uncovered (0001) face of cobalt, C atom (in C3H9Si; bonded to 3 H and Si; one of 3 alike) of reacted SiHMe3 (split into C3H9Si (on Co) and H (on Co)), coverage 1.19 per nm² by r2SCAN on r2SCAN+rVV10 geometries (remark: other products may be lower) => Bader charge of C (ground state) -0.76 e, Bader charge of C (with the core hole, counting its charge) -1.41 e, adsorbate's gain of Bader electrons with the core hole (which overstates the charge transfer) 0.50, range of the initial-state C 1s shifts over the like atoms (highest less lowest) 0.08 eV
amorphous HfO2 with 6.7 OH per nm², C atom (bonded to H and 2 C) of intact adsorbed hexafluoroacetylacetone (enol), coverage 0.84 per nm² by r2SCAN on r2SCAN+rVV10 geometries (remark: one small patch, and a learned potential made the glass; at best metastable, as a reacted form is lower; a bond of the surface opens) => Bader charge of C (ground state) 0.13 e, Bader charge of C (with the core hole, counting its charge) -1.19 e, adsorbate's gain of Bader electrons with the core hole (which overstates the charge transfer) 0.21
uncovered (111) face of rhodium, C atom (in C4MoO4; bonded to O and Mo; one of 2 alike) of reacted Mo(CO)6 (split into C4MoO4 (on Rh) and 2 × CO (on Rh)), coverage 1.01 per nm² by r2SCAN on r2SCAN+rVV10 geometries (remark: other products may be lower) => Bader charge of C (ground state) 0.89 e, Bader charge of C (with the core hole, counting its charge) 0.26 e, adsorbate's gain of Bader electrons with the core hole (which overstates the charge transfer) 0.93, range of the initial-state C 1s shifts over the like atoms (highest less lowest) 0.19 eV
clean RuAl(110) surface, C atom (in C11H22HfN3; bonded to H and 2 C, and to Al and Ru of the surface) of reacted HfCp(NMe2)3 (split into C11H22HfN3 (on Al and Ru) and H (on Ru)), coverage 1.00 per nm² by r2SCAN on r2SCAN+rVV10 geometries (remark: other products may be lower) => Bader charge of C (ground state) -0.42 e, Bader charge of C (with the core hole, counting its charge) -1.28 e, adsorbate's gain of Bader electrons with the core hole (which overstates the charge transfer) 0.76
α-Al₂O₃ (0001) (hydroxylated, bridging OH: 15.3 nm⁻²), C atom (in C10H14IrO4; bonded to H and 2 C; C-C 1.39 to 1.42 Å) of the adsorbed product of the step O-H* + Ir(acac)3 → O-Ir(acac)2* + Hacac, coverage 0.73 per nm² by r2SCAN on r2SCAN+rVV10 geometries (remark: the product may have lower forms) => Bader charge of C (ground state) 0.01 e, Bader charge of C (with the core hole, counting its charge) -1.25 e, adsorbate's gain of Bader electrons with the core hole (which overstates the charge transfer) 0.17
Mo(110)-(2×1)-O (θ = 1/2, 3-fold hollow sites), C atom (in C5HF6O2; bonded to H and 2 C) of reacted hexafluoroacetylacetone (enol) (split into C5HF6O2 (on Mo) and H (on O)), coverage 0.89 per nm² by r2SCAN on r2SCAN+rVV10 geometries (remark: other products may be lower) => Bader charge of C (ground state) 0.07 e, Bader charge of C (with the core hole, counting its charge) -1.25 e, adsorbate's gain of Bader electrons with the core hole (which overstates the charge transfer) 0.80
(NH₂ + H)/Si(100)-(2×1) (one pair per dimer, all NH₂ on one side of the row), C atom (bonded to 3 H and In; one of 3 alike) of intact adsorbed InMe3, coverage 0.85 per nm² by r2SCAN on r2SCAN+rVV10 geometries => Bader charge of C (ground state) -0.37 e, Bader charge of C (with the core hole, counting its charge) -1.18 e, adsorbate's gain of Bader electrons with the core hole (which overstates the charge transfer) 0.08, range of the initial-state C 1s shifts over the like atoms (highest less lowest) 0.25 eV
a-SiO₂ (4.1 OH/nm²), C atom (in C3H9HfNO; bonded to 3 H and C) of the adsorbed product of the step (O)2Hf(NEtMe)2* + H2O → (O)2Hf(NEtMe)(OH)* + HNEtMe (earlier: Hf(NEtMe)4 binds at O-H and loses NEtMe as HNEtMe, then the grafted group loses NEtMe as HNEtMe to another O-H), coverage 0.69 per nm² by r2SCAN on r2SCAN+rVV10 geometries (remark: one small patch, and a learned potential made the glass; the surface is metastable, as it has a lower form; the product may have lower forms) => Bader charge of C (ground state) -0.03 e, Bader charge of C (with the core hole, counting its charge) -1.10 e, adsorbate's gain of Bader electrons with the core hole (which overstates the charge transfer) 0.08
gaseous aniline, C atom (bonded to N and 2 C), isolated molecule by r2SCAN on r2SCAN+rVV10 geometries => Bader charge of C (ground state) 0.23 e, Bader charge of C (with the core hole, counting its charge) -0.84 e
uncovered (110) face of tungsten, C atom (in C8H23N4Zr; bonded to H and N, and to 3 W of the surface) of reacted Zr(NMe2)4 (split into C8H23N4Zr (on W) and H (on W)), coverage 0.88 per nm² by r2SCAN on r2SCAN+rVV10 geometries (remark: other products may be lower) => Bader charge of C (ground state) -0.40 e, Bader charge of C (with the core hole, counting its charge) -0.98 e, adsorbate's gain of Bader electrons with the core hole (which overstates the charge transfer) 0.89
Ru(0001), with a quarter layer of O in hcp hollows (2×2), C atom (in C9H9O3Ru; bonded to O and Ru) of the adsorbed product of the step Ru(dmbd)(CO)3 → C9H9O3Ru* + H* (Ru(dmbd)(CO)3 dissociates at a C-H bond of one of the diene's methyls; dmbd = 2,3-dimethylbutadiene), coverage 0.99 per nm² by r2SCAN on r2SCAN+rVV10 geometries (remark: the product may have lower forms) => Bader charge of C (ground state) 1.07 e, Bader charge of C (with the core hole, counting its charge) 0.41 e, adsorbate's gain of Bader electrons with the core hole (which overstates the charge transfer) 0.95
a-InGaZnO₄ (6.9 OH/nm²), C atom (in a molecule with no bond to the surface; bonded to H, 2 C and Ru; one of 8 alike) of intact adsorbed Ru(EtCp)2, coverage 0.86 per nm² by r2SCAN on r2SCAN+rVV10 geometries (remark: one small patch, and a learned potential made the glass; the surface is metastable, as it has a lower form) => Bader charge of C (ground state) -0.26 e, Bader charge of C (with the core hole, counting its charge) -1.25 e, adsorbate's gain of Bader electrons with the core hole (which overstates the charge transfer) 0.09, range of the initial-state C 1s shifts over the like atoms (highest less lowest) 0.33 eV
4H-SiC (P63mc), F on C's site next to P on Si's site, 4H polytype, charge 0, on the Si site with 4 C at 1.89 to 1.90 Å and the C site with 4 Si at 1.89 Å by r²SCAN => Bader charge of C (one atom 2.9 Å from the defect's centre) -2.64 e, Bader charge of C (mean over 2 atoms 3.0 Å from the defect's centre) -2.75 e, Bader charge of C (one atom 3.2 Å from the defect's centre) -2.64 e, Bader charge of Si (one atom 3.5 Å from the defect's centre) 2.72 e, Bader charge of C (one atom 3.7 Å from the defect's centre) -2.75 e, Bader charge of C (one atom 3.8 Å from the defect's centre) -2.73 e
uncovered (111) face of copper, C atom (in CO; bonded to O, and to 3 Cu of the surface) of reacted Fe(CO)5 (split into C4FeO4 (on Cu) and CO (on Cu)), coverage 1.14 per nm² by r2SCAN on r2SCAN+rVV10 geometries (remark: other products may be lower) => Bader charge of C (ground state) 0.73 e, Bader charge of C (with the core hole, counting its charge) 0.04 e, adsorbate's gain of Bader electrons with the core hole (which overstates the charge transfer) 1.17
uncovered (111) face of iridium, C atom (in C2H6NSi; bonded to 3 H and N; one of 2 alike) of reacted SiH3(NMe2) (split into C2H6NSi (on Ir) and 3 × H (on Ir)), coverage 0.98 per nm² by r2SCAN on r2SCAN+rVV10 geometries (remark: other products may be lower) => Bader charge of C (ground state) 0.44 e
NiSi(010) (clean surface, Pnma indexing, b = shortest axis), C atom (in CH3In; bonded to 3 H and In) of reacted InMe3 (split into CH3In (on Ni and Si) and 2 × CH3 (on Si)), coverage 0.89 per nm² by r2SCAN on r2SCAN+rVV10 geometries (remark: the thin slab distorts; the surface is metastable, as it has a lower form; other products may be lower) => Bader charge of C (ground state) -0.39 e, Bader charge of C (with the core hole, counting its charge) -1.16 e, adsorbate's gain of Bader electrons with the core hole (which overstates the charge transfer) 0.79